Computed values

HSE06 hybrid DFT run on YbBi₂O₄I (P4/mmm) finished: electronic density of states near the Fermi level (within about 0.4 eV) = 0.421 states/eV per atom
vdW-DF-cx run on Hf3SSe3Te2 (P3m1), Cl substituting for S, 1 in 4 finished: electronic density of states near the Fermi level (within about 0.4 eV) = 0.276 states/eV per atom